Calculated properties

C2NbV (P-6m2, hexagonal) by MS2 -> density of states within about 0.2 eV of the Fermi energy 0.506 states/eV per atom, avg. Fermi velocity v_F 4.123 10⁵ m/s
Ga3InO6 (Cm, monoclinic), +1.6% [001] uniaxial strain by DFT-PBE -> cell parameter a 12.71 Å, unit cell dimension b 3.176 Å, cell parameter along the c axis 6.106 Å, density 5.820 g/cc, average nearest-neighbor distance ⟨d_NN⟩ 1.916 Å, shortest O–neighbor distance in the first coordination shell 1.851 Å
Pd (Fm-3m) by DFT-PBE -> N(E_F) 2.394 states/eV per atom, avg. Fermi velocity v_F 2.704 10⁵ m/s
AlGaIn2OS5 (Cm, monoclinic), -2.4% [010] uniaxial strain by DFT-PBEsol (remark: doubtful) -> reciprocal of the direction-averaged inverse hole effective mass 0.613 m_0
Li2GeO3 (Cmc21) by PBE+D3(BJ) -> CBM effective mass 0.53 m_0
PdCuSn2 (P-3m1) by SevenNet-0 (machine-learned potential) -> ΔH_f -0.29 eV per atom
MoNi (P4/mmm, tetragonal) by revPBE -> density of states within about 0.2 eV of the Fermi energy 1.113 states/eV per atom, avg. Fermi velocity v_F 3.736 10⁵ m/s, ħω_p (directional average) 6.577 eV, ħω_p,ab 6.990 eV, Drude plasma frequency for light polarized along c 5.663 eV, bulk resistivity × MFP, directional mean 5.657 10⁻¹⁶ Ω m²
Ruddlesden–Popper O7Sr3Ti2 (I4/mmm, tetragonal) by DFT-PBE -> CBM effective mass 0.62 m_0